With B3LYP-D4/C-PCM with 12 explicit outer waters, we obtain for [Ru(C10H12N2O8)(OH)]2- (solvent: water) (octahedral, doublet, ligand bound by 2 amine N and 3 carboxyl O; ligand, in any protonation state: ethylenediaminetetraacetate) a d_av(Ru–O_carboxyl) of 2.056 Å, a mean length of the Ru–N bonds to the ligand's amine donors of 2.117 Å, a mean Ru–O(hydroxo) distance of 1.991 Å, a hydrogen-bond number N_HB (donor: solute, acceptor: outer waters) of 1 and a n_HB accepted from outer-shell waters of 11.